DFT results

Ag_Zn in wurtzite zinc monoxide (charge 0, spin 1/2, about C3v symmetry, nucleus: Zn with 4 O at 1.94 to 1.98 Å, 3.3 Å from the atom with the most spin, mean of 6 alike) was studied in PBEsol on HSE06 geometries (remark: the isotropic part lacks core polarization), where its isotropic ⁶⁷Zn hyperfine coupling a equals -2.20 MHz and its axial ⁶⁷Zn hyperfine coupling b (A∥ = a + 2b) equals -0.28 MHz.

Within ωB97X-D3(BJ), gaseous TeOBr2⁻ (doublet, anion of: dibromooxotellurium) is found to have a Hirshfeld charge on the Te atom of 0.34 e, a Hirshfeld charge on the O atom of -0.42 e, a Hirshfeld charge on each Br atom of -0.46 e, a Hirshfeld spin population on the Te atom of 0.58, a Hirshfeld spin population on the O atom of 0.35 and a Hirshfeld spin population on each Br atom of 0.03.

Within RPBE, NbIr in Pmma (remark: not checked against measurements; the lattice has imaginary phonons at 295 K in one or more functionals) is found to have a Fermi surface area summed over both spins of 36.3 Å⁻², a mean Fermi velocity of 5.04 ×10⁵ m/s and a density of states at the Fermi level of 0.818 states/(eV atom).

Within one-shot HSE06 on r2SCAN+rVV10 orbitals and geometries, an unsupported (100) nanosheet comprising 3 cationic layers of antipolar Pbca-HfO2 (bare slab, Miller indices for a 10.0 × 5.2 × 5.0 Å cell) (remark: not checked against measurements; it may have no barrier to the lower form; only metastable; the k-mesh can miss a band edge) is found to have an electron affinity (from the bulk band edge, face with the higher vacuum level) of 2.67 eV and an electron affinity (from the bulk band edge, face with the lower vacuum level) of 2.43 eV.

*SiF2I → *SiFI + *F on the Co/Si-terminated CoSi(100) facet was studied in harmonic transition-state theory on r2SCAN+rVV10//rev-vdW-DF2 (remark: the same calculation in rev-vdW-DF2 missed its lab check on barriers; no saddle was found on the path; the slab's lower magnetic state isn't used), where its log10 of the forward rate constant in s⁻¹ (200 °C) equals 6.9, its log10 of the forward rate constant in s⁻¹ (300 °C) equals 8.1, its log10 of the forward rate constant in s⁻¹ (400 °C) equals 8.9 and its log10 of the backward rate constant in s⁻¹ (300 °C, per site at unit coverages) equals 11.7.

the SnBr2I + Br⁻ channel of DEA to gaseous SnBr3I was studied in B2GP-PLYP-D3(BJ)//ωB97X-D3(BJ) (remark: not checked against measurements), where its thermochemical threshold energy at 0 K equals -0.34 eV.

Within PBEsol ΔSCF on r2SCAN+rVV10 geometries, a C atom (in C6H10; bonded to 2 H and 2 C; one of 2 alike) of reacted 3-hexyne (inserted into a surface Si-Si bond) on Si(100)(2×1) with 0.5 ML OH and 0.5 ML H paired on each dimer, with OH confined to one side of the row (at a coverage of 0.85/nm²) (remark: other products may be lower) is found to have a core-level C 1s binding energy (from the vacuum level of the adsorbate-free surface, calibrated to one measured line) of 289.35 eV.

Within r²SCAN, Rh interstitial in a-SiO2 (charge state -1, averaged over the lowest-energy site in each cell) (remark: a learned potential made the glass) is found to have a Bader charge of Rh of -0.55 e and a net spin moment of 0 μB.

Within PBE0-D3(BJ) on r2SCAN+rVV10 geometries, one Cl2 molecule in SiO2 (amorphous, low density) (diffusion bottleneck of a single cell, in an Si10O10 ring, centered 2.78 Å from the closest atom of the guest-free glass, closest contact d(Cl–O) = 2.86 Å) (remark: not checked against measurements; the glass is a bond-switching model) is found to have a barrier to permeation (highest point of the easiest path through the glass, relative to the free gas) of -0.09 eV and a barrier to diffusion (highest point of the easiest path through the glass, relative to the lowest site) of 0.41 eV.

Within LDA on r2SCAN+rVV10 geometries, F in place of O at the 180° domain wall on (100) in tetragonal PbTiO3 (with a and b clamped to SrTiO3, charge +1, defect at (0.5, 0, 0.5) of the non-polar parent's cell, one defect per 65 Å² of wall, wall moving held flat) (remark: not checked against measurements; may not be converged with the cell's length) is found to have a barrier for the same area of wall without the defect of 0.360 eV.

a Sb monomer on bare GaN(10-10) (not reacted with the substrate) was studied in rev-vdW-DF2 (remark: the same calculation in r2SCAN+rVV10 missed its lab check), where its binding energy against the free atom (positive if bound) equals 2.44 eV.

The reaction Si2H6(g) → SiH3* + SiH3* (dissociative adsorption) at the two atoms of one dimer (bare Si and bare Si) on otherwise H-covered Si(001)-2×1, with one Sb atom just under the site (2.36 nm² cell) was studied in r2SCAN+rVV10, where its length of the new Si-Si bond in the product (shorter of two) equals 2.33 Å and its length of the new Si-Si bond in the product (longer of two) equals 2.34 Å.

O2 adsorbed on the Ni/Si termination of NiSi(111) was studied in RPBE//rev-vdW-DF2 (remark: the same calculation in rev-vdW-DF2 missed its lab check on binding energies), where its harmonic free energy of adsorption at 10 Pa (200 °C) equals -1.30 eV, its harmonic free energy of adsorption at 10 Pa (300 °C) equals -1.06 eV and its harmonic free energy of adsorption at 10 Pa (400 °C) equals -0.81 eV.

the reaction ReO(OH)(g) + e⁻ → ReO(g) + OH⁻(g) was studied in PBE0-D3(BJ)//ωB97X-D3(BJ) (remark: not checked against measurements; a ground state's spin is unsure; lacks the spin-orbit correction), where its thermochemical threshold energy at 0 K equals 3.45 eV.

Within scalar-relativistic CCSD(T), an isolated neutral Ba–Hf atom pair (lowest-lying state found, central collision (b = 0), energy in the centre-of-mass frame) (remark: not checked against measurements; lacks spin-orbit coupling, which matters here) is found to have a distance of closest approach (at 1 eV) of 2.343 Å, a distance of closest approach (at 3 eV) of 2.141 Å, a distance of closest approach (at 10 eV) of 1.875 Å, a distance of closest approach (at 30 eV) of 1.593 Å, a distance of closest approach (at 100 eV) of 1.281 Å and a distance of closest approach (at 300 eV) of 1.010 Å.

Within ωB97M-V//ωB97X-D3(BJ), the gas-phase DEA reaction NbFCl + e⁻ → NbCl⁻ + F (remark: not checked against measurements; a ground state's spin is unsure) is found to have a thermochemical threshold energy at 0 K of 5.42 eV.

Within ωB97M-V//ωB97X-D3(BJ), gaseous As(OMe)2 (name: dimethoxoarsenic) is found to have a As 4p share of the orbital emptied by vertical ionization of 80 %, a O 2p share of the orbital emptied by vertical ionization of 14 % and a root-mean-square radius of the orbital emptied by vertical ionization of 1.6 Å.

Within ωB97M-V/SMD//B3LYP-D4 with no outer waters, aqueous [Fe(C4H4O6)(H2O)4]⁺ (octahedral, sextet, ligand bound by 1 alcohol O and 1 carboxyl O, protonated at alcohol O and carboxyl O; ligand, in any protonation state: L-tartrate) is found to have a Wiberg bond order from Fe to the ligand's alcohol O of 0.62, a Wiberg bond order from Fe to the ligand's carboxyl O of 0.33, a lowest Wiberg bond order from Fe to water of 0.17 and a highest Wiberg bond order from Fe to water of 0.22.

Within RPBE//r2SCAN+rVV10, the reaction O(surface) + 2 HF(g) → 2 F(surface) + H2O(g) on formerly bare MgO(100) after exchanging 2.8 O per nm² for F at 2 F per O (1.41 nm² surface cell) (remark: not checked against measurements; a rebuilt layer, which a real surface needn't reach) is found to have a mean reaction energy (from zero up to this coverage) of -1.83 eV and a mean reaction energy (from 0.7 per nm² up to this coverage) of -2.05 eV.

Within r²SCAN, H trapped at a vacancy of Ti in TiAl in P4/mmm (remark: not checked against measurements; run without spin, though r2SCAN would give the crystal moments) is found to have a log10 of the vacancies per host atom needed to trap half of the H (100 °C) of -4.0, a log10 of the vacancies per host atom needed to trap half of the H (400 °C) of -2.6 and a log10 of the vacancies per host atom needed to trap half of the H (800 °C) of -2.0.

Within CCSD(T)//ωB97X-D3(BJ), the removal of CF3 from gaseous AsH(CF3) to leave AsH (remark: not checked against measurements) is found to have a bond dissociation energy at 0 K of 2.46 eV.

the Σ9 (221)[1-10] symmetric tilt grain boundary in bcc W was studied in r²SCAN, where its shortest W-W distance equals 2.50 Å.

Within HSE, Si_Se in monoclinic diarsenic triselenide in No. 14 (4e Wyckoff site, 2 As neighbours, mean distance 2.43 Å) is found to have a highest stable charge of 2 e and a lowest stable charge of -2 e.

Within rev-vdW-DF2, the reaction Ir(hfac)* → Ir* + hfac* on Ir(111) (hfac: hexafluoroacetylacetonate) (remark: this method puts whole depositions too far uphill) is found to have a reaction energy (each species adsorbed separately) of 0.46 eV.

wurtzite AlN with Ca on 16.7% of the cation sites and Hf on 16.7% of the cation sites ((0001) film at +2% biaxial strain, one quasi-random Al32Ca8Hf8N48 cell) was studied in r2SCAN+rVV10, where its effective coordination number of Al equals 3.8, its mean bond length of Al equals 1.924 Å, its effective coordination number of Ca equals 4.2, its mean bond length of Ca equals 2.303 Å, its effective coordination number of Hf equals 4.0 and its mean bond length of Hf equals 2.061 Å.

Cr on Ga's site in zinc-blende GaAs in F-43m was studied in r2SCAN with HSE06 band edges (remark: spin-orbit coupling matters here, and is left out; less sure for a partly filled d or f shell; this method missed its lab check), where its transition level above valence band (+1/0) equals 0.28 eV, its transition level below conduction band (+1/0) equals 1.08 eV, its transition level above valence band (0/-1) equals 0.81 eV and its transition level below conduction band (0/-1) equals 0.54 eV. Experimentally, GaAs (F-43m) has a defect level above the valence band of 0.5 eV (for Cr, hole trap, donor-like, Cr3+/Cr4+ level of isolated Cr on Ga site, approximate, photocapacitance and DLTS), a defect level above the valence band of 0.4 eV (for Cr, donor, substitutional, absorption photoionization) and a defect level below the conduction band of 0.75 eV (for Cr, deep acceptor, Ga site). Experimentally, GaAs (zincblende, F-43m) has a defect level above the valence band of 0.79 eV (for Cr, acceptor).

Within binary-encounter-Bethe (BEB) theory on Hartree-Fock orbitals with an ωB97M-V threshold, gaseous PMe2(iPr) (name: isopropyldimethylphosphine) (remark: not checked against measurements) is found to have a total electron-impact ionization cross section at 70 eV of 17.6 Å², a total electron-impact ionization cross section at 100 eV of 17.0 Å², a total electron-impact ionization cross section at 200 eV of 13.2 Å², a total electron-impact ionization cross section at 500 eV of 7.60 Å² and a total electron-impact ionization cross section at 1000 eV of 4.57 Å².

Within RPBE, diffusion of the interstitial Al along the Σ3 (112)[1-10] symmetric tilt grain boundary in rock-salt TiN (remark: not checked against measurements) is found to have a segregation energy from the same defect in bulk TiN (negative if bound) of -6.85 eV.

Interstitial vanadium (V, which isn't a vacancy) in zinc-blende SiGe in F-43m (an ordered alloy, net spin 3 μB at charge +2 and 4 μB at charge +1) was studied in r²SCAN (remark: this method missed its lab check), where its transition level above valence band (+2/+1) equals 0.25 eV and its transition level below conduction band (+2/+1) equals 0.53 eV.

Within r2SCAN-D4//PBE0-D3(BJ), the gas-phase reaction Zn(hmds)2 → Zn(hmds) + hmds (hmds: bis(trimethylsilyl)amido) (remark: not checked against measurements) is found to have a bond dissociation enthalpy at 298 K of 382.3 kJ/mol.

Within HSE06 + transition-state theory with a kT/h prefactor, a near-interface N dangling bond with two Si back bonds for Si3N4 on polar-oriented Al0.25Ga0.75N (2.4 Å into the amorphous Si3N4 from interface 2, the N face, (000-1), of Al0.25Ga0.75N against Si3N4, total charge 0, reaction: N• + H2 → N-H + H) (remark: one path at one site in one model; the released atom ends up bonded, not free; not checked against measurements) is found to have a log10 of the zero-point-corrected forward rate per second (at 125 °C) of 2.7 and a log10 of the zero-point-corrected forward rate per second (at 400 °C) of 7.1.

the gas-phase dissociative ionization e⁻ + CH2tBu → CH3C(CH)(CH3)2 + H⁺ + 2 e⁻ (parent molecule: neopentyl radical) was studied in ωB97M-V//ωB97X-D3(BJ) (remark: not checked against measurements; a ground state's spin is unsure), where its thermochemical threshold energy at 0 K equals 18.08 eV.